Computed values

1. 4H-SiC [P63mc], Cd on Si's site, on the hexagonal site of Si, net spin 3 μB at charge +1 and 2 μB at charge 0: r2SCAN mass-weighted displacement ΔQ between charge states +1 and 0 0.69 amu^½ Å, peak atomic displacement for the +1/0 charge-state pair 0.04 Å
2. Ba-substituted perovskite SrTiO3 (1 Ba on Sr sites per 4 formula units), (001) film clamped to the lattice of SrMoO3, space group Pmm2: DD-PBE0 on r2SCAN+rVV10 geometries (remark: not checked against measurements; for one orientation of the dopants) theoretical band-gap energy 3.53 eV